- Sc$_{2}$O$_{2}$ClBr, tellurium on the bromine site (Te$_{Br}$) in a sheet, on 1 of 4 sublattice sites: PBEsol (remark: doubtful) work function Φ 6.14 eV
- Hf2VN3 in P-3m1, neutral V vacancy, 24-atom cell: PBEsol+DMFT largest paramagnetic-state d-shell local moment at long times 1.812 μB, maximum short-time (τ = 0) d-shell moment 2.344 μB
- W2S3Te, Bi substituting for W (next to 5 S and 1 Te) in a sheet, 1 in 12: LDA (remark: doubtful) work function Φ 5.62 eV
- Li2NbO3 in C2/m, In substituting for Nb, 1 in 6: PBEsol substitution energy 2.82 eV
- IrCo4Al5 in Cmmm, neutral Co-on-Al antisite (next to 6 Al, 6 Co and 2 Ir), 40-atom cell: PBEsol average outward displacement of the defect's nearest neighbors -0.016 Å, largest displacement of a host atom 0.038 Å
- ZrV$_{4}$W in F$\bar{4}$3m, neutral antisite vanadium on the zirconium sublattice, 24-site supercell: HSE03 density of states within about 0.4 eV of the Fermi energy 0.959 states/eV per atom
- Sc$_{2}$AgGa in P4/mmm: HSE06 density of states within about 0.2 eV of the Fermi energy 0.442 states/eV per atom, average Fermi velocity 5.220 10⁵ m/s
- ScInS$_{2}$ in P6$_{3}$/mmc, phosphorus on the sulfur site (P$_{S}$), on 1 of 16 sublattice sites: PBEsol substitution energy 2.02 eV
- KCu$_{2}$BiCl$_{6}$ in P$\bar{1}$: PBEsol+D3 computed maximum bandgap in the neighbourhood of the Fermi energy 2.154 eV, computed occupied-unoccupied gap 2.154 eV
- Li$_{2}$ZnSi in F$\bar{4}$3m: PBEsol cell parameter a 5.976 Å, density 3.340 g/cm³, mean NN distance 2.588 Å, minimum distance between any two atoms 2.588 Å
- NiSiO$_{3}$ (nickel metasilicate) in C2/c, (001) face, 7.3 Å thick: PBEsol (remark: doubtful: the cells may differ in a second way, such as a distortion that only some of them made, so their differences needn't come from the stated change) electron affinity 5.69 eV
- Mn3Ni in P63/mmc, (10-10) surface, 12.8 Å film: LDA work function Φ 4.77 eV
- La8GeSe7 in I4/mmm, neutral Ge-on-Se antisite (site 1 of 3), 32-atom cell: HSE06 density of states within about 0.4 eV of the Fermi energy 0.390 states/eV per atom
- CsPbI3 in Cmcm, neutral Pb vacancy, 30-atom cell, from the pure elements: PBEsol ΔE$_{f}$ 3.39 eV
- LiNbO3-type zinc metatitanate in R3c, indium on the zinc site (In$_{Zn}$), on 1 of 8 sublattice sites: HSE06 (remark: doubtful: it includes the strain energy of another functional's geometry) substitution energy 1.73 eV
- Ga$_{7}$P$_{6}$Sb in R3m, neutral missing phosphorus atom (v$_{P}$) (site 4 of 6), 42-site supercell: HSE06 (remark: doubtful) net spin magnetisation per cell 1 μB, largest single-site spin moment (m$_{max}$) 0.159 μB
- Ga2AlAs3 in P31m, (10-10) surface, 18.0 Å film: r2SCAN surface formation energy 0.72 J m⁻²
- CdS (cadmium monosulfide) in P1, neutral missing cadmium atom (v$_{Cd}$) (site 6 of 6), cadmium-rich, 36 atoms/cell: rev-vdW-DF2 (remark: doubtful: it includes the strain energy of another functional's geometry) ΔE$_{f}$ 3.74 eV
- Sc$_{7}$SnGeTe$_{2}$ in Cm: r2SCAN density 4.921 g/cm³, mean NN distance 2.854 Å, cell parameter a 16.60 Å, lattice constant b 4.095 Å, lattice parameter c 8.973 Å, lattice angle β of the conventional cell 122.6 degrees
- CuCo$_{2}$Sn$_{2}$ in Pmma, aluminum on the tin site (Al$_{Sn}$) (6-fold site), 12.5% Al doping: TM density of states within about 0.4 eV of the Fermi energy 0.647 states/eV per atom, spin polarization around the Fermi energy -9.67 %, net spin magnetisation per cell 2.998 μB, largest single-site spin moment (m$_{max}$) 0.560 μB
- PbCdSn2Se4 in P-1, In substituting for Pb, 1 in 4: r2SCAN substitution energy 0.41 eV
- Ca$_{4}$Zn$_{3}$Sn in R$\bar{3}$m, gallium on the zinc site (Ga$_{Zn}$) (8-fold site), on 1 of 12 sublattice sites: MACE-MPA-0 (machine-learned potential) substitution energy -0.51 eV
- ZrTiTe$_{3}$ in P$\bar{1}$, selenium on the tellurium site (Se$_{Te}$) (4-fold site), on 1 of 18 sublattice sites: r2SCAN substitution energy -0.73 eV
- La2ZnRhO6 in P21/c, (010) surface, 8.5 Å film: PBEsol work function Φ 5.04 eV
- Sc$_{2}$PtPd(110) surface in Fm$\bar{3}$m, 6.9 Å thick: MS-PBEl density of states within about 0.2 eV of the Fermi energy 0.728 states/eV per atom
- Sc3Ir2Zn in P4/mmm, (101) surface, 6.1 Å film: HSE12 (remark: doubtful) density of states within about 0.2 eV of the Fermi energy 0.511 states/eV per atom
- GeO2 in Pna21: HSE06 ΔH$_{f}$ -1.68 eV atom⁻¹ [experiment: GeO2 (phase not stated): formation enthalpy = -538 kJ/mol (298 K)]
- CuAgAl$_{2}$S$_{2}$Te$_{2}$ in P1: HSE06 V/N 24.1 Å^3/atom
- MgLaPt(100) surface in P4/nmm, 4.2 Å thick: r2SCAN work function Φ 2.35 eV
- Ti$_{4}$AgZn, (110)-oriented slab, ~8 Å thick: PBEsol cell parameter a 4.161 Å, lattice constant b 11.19 Å, mean NN distance 2.717 Å, distance between the outermost atomic planes 6.357 Å
- MgMoN2 in P63/mmc, Bi substituting for Mg, 1 in 8: HSE06 computed maximum bandgap in the neighbourhood of the Fermi energy 0.936 eV, computed occupied-unoccupied gap 0.000 eV
- In3GaAl3N7 in Cm, Cd substituting for In (site 1 of 3), 1 in 6: r²SCAN+rVV10 (remark: doubtful: the moment doesn't fit the electron count, so bands are partly filled on this k-mesh) net spin magnetisation per cell 0.506 μB, largest single-site spin moment (m$_{max}$) 0.252 μB